* F-terminated amorphous HfO2 (6.7 F nm⁻²), reaction C4H9S* → C4H8 + S* + H* at a full inhibitor layer of butanethiol (bound by BuSH + F* → C4H9S* + HF; 4.2 per nm²), A = 1.19 nm² per cell: transition-state theory on optB88-vdW//r2SCAN+rVV10 (remark: r2SCAN+rVV10 missed its lab check on layers' densities and losses; one patch of a glass that a learned potential made; the slab has a lower form) Ea(forward, 250 °C) in the Arrhenius rate law 2.07 eV, log10 k_fwd (k_fwd in s⁻¹) at 250 °C -6.8, log10 of the rate constant of the reverse reaction in s⁻¹ at 250 °C 2.4, −kB d ln k_des/d(1/T) of the gaseous product at 250 °C 0.58 eV, base-10 logarithm of the product desorption rate constant in s⁻¹ at 250 °C 10.7
* clean Cu(111) surface, HfCl4 adsorbed on a full inhibitor layer of pinacolborane (bound by HBpin → BC6H12O2* + ½ H2; 2.7 per nm²), less one molecule per cell,, A = 1.48 nm², P = 10 Pa: transition-state theory on r2SCAN+rVV10 (remark: not checked against measurements; the inhibitors move aside, over an unknown barrier; with estimated vibrations) log10(θ) at adsorption-desorption equilibrium for the intact molecule, 250 °C, reactions ignored 0.0
* W(110)-(2×1)-O (0.5 ML, threefold hollow sites), reaction [C4H9S]* + HfCl4 → Cl* + [C4H9S]HfCl3* at a full inhibitor layer of butanethiol (bound by BuSH → C4H9S* + ½ H2; 5.3 per nm²), less one molecule per cell,, A = 1.70 nm² per cell: optB88-vdW//r2SCAN+rVV10 (remark: not checked against measurements; the reference layer relaxed to a lower form; the top may be a constrained point on the way into the layer) ΔETS (vs. separated reactants) 0.62 eV
* methylated amorphous SiO2 (a model of SiOCH), with 2.8 Si-CH3 and 1.4 OH per nm², reaction O-H* + AlHMe2 → O-AlMe2* + H2 (AlHMe2 = hydridodimethylaluminium) at a full inhibitor layer of (dimethylamino)trimethylsilane (bound by SiMe3(NMe2) + H* → SiC3H9* + C2H7N; 0.7 per nm²), 1.45 nm² cell, gas at 10 Pa: transition-state theory on ωB97M-V//r2SCAN+rVV10 (remark: not checked against measurements; one patch of a glass that a learned potential made; the slab may have a lower form; with estimated vibrations) log10 of net reaction events per site per second at 150 °C, disregarding competing reactions -7.1, log10 of net reaction events per site per second at 250 °C, disregarding competing reactions -6.0, log10 of net reaction events per site per second at 350 °C, disregarding competing reactions -5.3
* bare TiN(100), Mo(CO)6 adsorbed on a full inhibitor layer of diethyl sulfide (bound by Et2S → C2H5S* + C2H5*; 2.2 per nm²), less one molecule per cell,, 1.78 nm² cell: transition-state theory on optB88-vdW//r2SCAN+rVV10 (remark: not checked against measurements; the inhibitors move aside, over an unknown barrier; with estimated vibrations) molecular desorption activation energy from the local Arrhenius slope at 250 °C 1.05 eV, log10 k_des (k_des in s⁻¹) for desorption of the intact molecule at 150 °C 6.3, log10 k_des (k_des in s⁻¹) for desorption of the intact molecule at 250 °C 8.8, log10 k_des (k_des in s⁻¹) for desorption of the intact molecule at 350 °C 10.4
* clean Ru(0001) surface, reaction C7H18NSi* → CH2* + C6H16NSi* at a full inhibitor layer of (diethylamino)trimethylsilane (bound by SiMe3(NEt2) → SiC7H18N* + ½ H2; 1.9 per nm²), A = 1.57 nm² per cell: rev-vdW-DF2//r2SCAN+rVV10 (remark: r2SCAN+rVV10 missed its lab check on layers' densities and losses) activation energy (E_act) 0.25 eV
* hydroxylated monoclinic ZrO2(-111), with 4.5 bridging OH per nm², reaction [C4H9S]* + MoO2Cl2 → Cl* + [C4H9S]MoO2Cl* at a full inhibitor layer of butanethiol (bound by BuSH + OH* → C4H9S* + H2O; 3.0 per nm²), 1.33 nm² cell: ωB97M-V//r2SCAN+rVV10 (remark: not checked against measurements; in the adsorbed product the ligand only bridges to the surface) E(adsorbed products) − E(separated reactants) -2.34 eV